Computed values

| Compound | Symmetry | System | Method | Remark | Result |
|---|---|---|---|---|---|
| PdMnGe | P-62m, #189 | - | DFT (PBEsol) | - | formation enthalpy -0.31 eV/atom |
| ordered Zr0.2Ti0.8N | I4/m, #87 | O(i)^0, 30-atom simulation cell | DFT (PBEsol) | - | maximum host-atom displacement 0.392 Å |
| WSSe | P3m1, #156 | nanosheet, 2-layer slab | DFT (PBEsol) | doubtful | electron affinity χ 4.71 eV |
| ordered In0.5Al0.5As0.25P0.25Sb0.5 | Pm, #6 | - | DFT (PBE) | - | E_mix (ref. InAlAsSb and InAlPSb, both R3m) 1.578 meV/atom |
| ordered ZnSi0.5Ge0.5P2 | I-4, #82 | - | PET-OMat-S (machine-learned potential) | - | polycrystalline shear wave velocity 3.803 km s⁻¹; θ_D from elastic constants 462.4 K |
| Co | - | (111) surface slab, ca. 8 Å thick, outermost cobalt exchanged for iron | PW91 | - | average DOS within approximately ±0.2 eV of the Fermi level 1.241 states/eV per atom; spin polarisation in the vicinity of the Fermi level -50.35 %; maximum site-projected spin moment 2.356 μB |
| GeSi2N4 | Pm, #6 | Vac(N)^0 (site 8 of 8), 28-atom simulation cell, with respect to the elemental phases | MACE-MPA-0 (machine-learned potential) | - | ΔE_f 4.78 eV |
| Al12P9Sb2As | Cm | - | r2SCAN meta-GGA | - | cell length a 6.860 Å; unit cell dimension b 11.88 Å; cell length c 13.17 Å |
| AlInO3 | R3c, #161 | - | MACE-MPA-0 (machine-learned potential) | - | cell volume per atom 10.6 Å^3/atom |
| Zr2O2STe | P21 | - | MACE-MPA-0 (machine-learned potential) | - | cell volume per atom 16.8 Å^3/atom |
| ordered In0.5Al0.5P0.5Sb0.5 | R3m, #160 | Al(In)^0, 28-atom simulation cell | DFT-LDA | - | average outward displacement of the defect's nearest neighbors -0.128 Å; maximum host-atom displacement 0.130 Å |
| Al8Y3La | P-4m2, #115 | Vac(Y)^0 (next to 12 Al and 4 Y), 24-atom simulation cell | DFT (PBE) | - | average outward displacement of the defect's nearest neighbors -0.010 Å; maximum host-atom displacement 0.247 Å |